Formula  Symmetry  Method  Result
Sc6CoTe2  P-62m  r2SCAN  ρ 4.96 g/cm³
anti-B-sesquioxide-type magnesium nitride  -  r2SCAN  average Bader charge of Mg 1.66 e; average Bader charge of N -2.50 e
InZrTe  P4/nmm  r2SCAN  lightness in the CIE L*a*b* color space 69; CIE a* 0.00; CIELAB b* (+ yellow, − blue) -5; chroma C* 5
La₄N₂SeS₂  C2/m  r2SCAN+rVV10  second-order elastic constant C46 1.4 GPa
CaSi₂₃  Pm-3n  r2SCAN  Bader volume averaged over Ca sites 13.9 Å3; Bader volume averaged over Si sites 21.7 Å3
Y₃CeTl₃Se₈  R-3m  r2SCAN+rVV10  electron occupation of the 4d subshell per yttrium atom 1.8; electron occupation of the 4p subshell per selenium atom 4.6; centroid of the occupied Se 4p PDOS (E_VBM = 0) -2.31 eV
Y2Mg3Pd2  C2/m  r2SCAN  modulus of elasticity in shear 29.6 GPa; modulus of elasticity in tension 77.6 GPa; Poisson ratio (ν) 0.31; ρ 5.04 g/cm³; bulk modulus −V(∂P/∂V) 68.2 GPa; universal anisotropy index (5G_V/G_R + K_V/K_R − 6) 0.68
CrMnS₄  C2/m  r2SCAN+rVV10  second-order elastic constant C11 54.9 GPa; second-order elastic constant C12 38.1 GPa; second-order elastic constant C13 36.5 GPa; second-order elastic constant C22 132 GPa; second-order elastic constant C23 29.6 GPa; second-order elastic constant C33 113 GPa
PuPtHg  Cmcm  r2SCAN  electron occupation of the 6d subshell per plutonium atom 2.5; centroid of the occupied Pu 6d PDOS (E_F = 0) -3.17 eV; electron occupation of the 5f subshell per plutonium atom 5.4; centroid of the occupied Pu 5f PDOS (E_F = 0) -0.94 eV; electron occupation of the 5d subshell per platinum atom 8.9; centroid of the occupied Pt 5d PDOS (E_F = 0) -3.50 eV
RaLiBS₃  P2₁/c  r2SCAN  EFG V_zz (B) 2.42 ×10²¹ V/m²; EFG asymmetry (B) 0.14; absolute value of eQV_zz/h at the boron nucleus 2.37 MHz; max. NQR freq. (B) 1.19 MHz
Zn₄TlSb₃O₁₂  R3  r2SCAN  effective mass of electrons in the (001) plane 0.74 m0; conduction-band effective mass along c 0.89 m0
CoMn₂Si  I4/mmm  r2SCAN  unscreened Drude plasma frequency ħω_p 3.07 eV; lowest bare plasma energy over all polarisations 2.75 eV; energy of the lowest-lying plasmon 20.45 eV; solar energy absorption of an opaque layer 50 %; visible transmittance T_vis at a film thickness of 10 nm 25 %; width of the hyperbolic region 0.00 eV
MgNaRbTe₂  I-4m2  r2SCAN+rVV10  basal-plane hole effective mass 1.8 m0; effective mass of holes in the c direction 0.45 m0
Ag₃RhCa₄  R-3m  r2SCAN  second-order elastic constant C11 75.6 GPa; second-order elastic constant C12 35.8 GPa; second-order elastic constant C13 30.4 GPa; second-order elastic constant C33 80.8 GPa; second-order elastic constant C44 20.2 GPa; second-order elastic constant C14 -1.7 GPa
VRuRhZn  F-43m  r2SCAN  Bader volume averaged over V sites 9.2 Å3; Bader volume averaged over Ru sites 16.6 Å3; Bader volume averaged over Rh sites 16.6 Å3; Bader volume averaged over Zn sites 10.5 Å3
CuEuTeO₆  P-31c  HSE06  calculated direct gap E_g^dir 2.91 eV
high-temperature barium metasilicate  -  r2SCAN  electron density-of-states effective mass 0.44 m0; effective density of states for electrons at room temperature 7.4e+18 per cm³; energy separation to the next conduction band 1.00 eV; hole effective mass m_p* 6.1 m0; density-of-states mass m_d* for holes 10 m0; effective density of states in the valence band at room temperature 8.3e+20 per cm³
Na₃PoF  Pm-3m  r2SCAN  conduction-band effective mass 0.21 m0
TlRb₃O₂  Pmmn  r2SCAN + spin-orbit coupling  r²SCAN energy gap with spin-orbit interaction 1.20 eV
Co₂MgLa₆  C2/m  r2SCAN  second-order elastic constant C11 42.5 GPa; second-order elastic constant C12 34.0 GPa; second-order elastic constant C13 13.0 GPa; second-order elastic constant C22 49.1 GPa; second-order elastic constant C23 17.1 GPa; second-order elastic constant C33 51.8 GPa
PdNiSb  P4/nmm  r2SCAN  Fermi-level density of states g(E_F) in the presence of SOC 0.67 per eV per atom
Zn₄Pd₁₃La₆  Im-3m  r2SCAN  Bader volume averaged over La sites 21.2 Å3; Bader volume averaged over Pd sites 20.5 Å3; Bader volume averaged over Zn sites 16.0 Å3
CaY2Se3  P-3m1  r2SCAN  reflectance (λ = 450 nm) 9 %; reflectance (λ = 550 nm) 34 %; reflectance (λ = 633 nm) 61 %; reflectance (λ = 650 nm) 64 %
RhRuKAs₂  I-4m2  r2SCAN  interband contribution to ε_2 at 3 eV 10; interband contribution to ε_2 at 5 eV 4.1
Al₄Pd₃Ca₂Si  P-4m2  r2SCAN  absorption cross section per unit volume of a small sphere in water from 400 to 700 nm 26 μm²/μm³; absorption cross section per unit volume of a small sphere in water from 700 to 1350 nm 4.6 μm²/μm³
ZnCu₅Pd₆  Cmmm  r2SCAN  resistivity × MFP, worst axis 13.4 ×10⁻¹⁶ Ω m²
GaCrRu₂  P4/mmm  r2SCAN  Bader volume averaged over Ru sites 16.3 Å3; Bader volume averaged over Cr sites 9.4 Å3; Bader volume averaged over Ga sites 10.9 Å3
MoLa₃O₇  P2₁2₁2₁  HSE06  calculated direct gap E_g^dir 2.18 eV
Zn₃Cu₂Rh₂  R-3m  r2SCAN  Fermi-level density of states 0.42 per eV per atom
PdK₂S₂  Immm  r2SCAN shifted to the HSE06 gap  refractive index n along [100] at λ = 589 nm 2.86; n (E ∥ b, λ = 589 nm) 2.44; refractive index for 589 nm light polarised parallel to the c-axis 1.97
BiGdO₂S  P3m1  HSE06  calculated E_gap 3.35 eV
MoNbMg₂O₆  R3  r2SCAN+U  conduction-band effective mass 6.30 m0